crystal  symmetry  method  remark  formation energy per atom [eV atom⁻¹]
Cs5H4F  C2/m  DFT-r2SCAN  -  -0.78
tetragonal Cs₂Li₂SSe  P4mm  optB88-vdW  -  -1.36
rhombohedral potassium lithium arsenide (KLi₂As)  R3m  DFT-HSE06  -  -0.66
tetragonal barium lanthanum cobalt sulfide (BaLaCoS₄)  I4mm  DFT-r2SCAN  -  -1.69
tetragonal Tl₂PtBr₂Cl₄  I4/mmm  WC  -  -0.99
NbTa3  P4/mmm  PET-OMAD-S (machine-learned potential)  -  0.00
tetragonal calcium tungsten nitride (Ca₃W₂N₆)  I4/mmm  DFT-HSE06  -  -0.89
tetragonal calcium lutetium sulfide (CaLuS₂)  P4/mmm  PET-OMAD-S (machine-learned potential)  -  -1.96
hexagonal zirconium molybdenum carbide (ZrMoC₂)  P6₃/mmc  DFT (LDA)  doubtful: it includes the strain energy of another functional's geometry  -0.61
rhombohedral Na₂GeTeO₆  R-3  MACE-MPA-0 (machine-learned potential)  -  -1.55
MgMoSe4  C2/c  r2SCAN+rVV10  -  -0.56
Hg2Zn2Se3S  C2  PET-OMAD-S (machine-learned potential)  -  -0.45